Computed values

Within G0W0@ωB97X-D3(BJ)//ωB97X-D3(BJ), gaseous BCl2(StBu) (name: (tert-butanethiolato)dichloroborane) (remark: not checked against measurements) is found to have an ionisation energy of occupied level 14, counted from the highest, degenerate levels grouped of 22.4 eV, an ionisation energy of occupied level 15, counted from the highest, degenerate levels grouped of 22.8 eV, an ionisation energy of occupied level 16, counted from the highest, degenerate levels grouped of 25.2 eV, an ionisation energy of occupied level 17, counted from the highest, degenerate levels grouped of 26.1 eV and an ionisation energy of occupied level 18, counted from the highest, degenerate levels grouped of 26.4 eV.